amorphous InGaZnO4, O atom (neighbours In at 2.10 Å (which has 5 O), In at 2.22 Å (6 O), In at 2.24 Å (5 O), In at 2.39 Å (6 O)), defect-free, quenched sample 2, 1 eV broadening, energy scale calibrated to ZnO's measured peak by r2SCAN with a full core hole (remark: such values missed their lab check; a learned potential made the glass) => O K-edge absorption threshold (taken at a cross-section of 0.25 Mb) 531.65 eV, absorption-weighted mean photon energy ⟨E⟩ at the O K edge from 528 to 548 eV 538.00 eV, location of the 1st of 4 maxima in the O K-edge absorption cross-section 533.2 eV, photon energy of O K-edge absorption peak 2 of 4 537.6 eV, energy of the 3rd of 4 peaks in the O K-edge XAS spectrum 539.7 eV, position of the 4th of 4 absorption peaks at the O K edge 546.4 eV